Calculated properties

Compound	System	Theory	Remark	Gallium-69 contact hyperfine constant [MHz]	Axial hyperfine coupling constant b of ⁶⁹Ga (with A∥ = a + 2b) [MHz]
hexagonal gallium nitride	Rh replacing Ga, charge -1, spin 3/2, about C3v symmetry, nucleus: Ga with 4 N at 1.95 Å, 5.19 Å from the atom with the most spin	DD-PBE0 on HSE06 geometries	the isotropic part lacks core polarization	5.82	0.46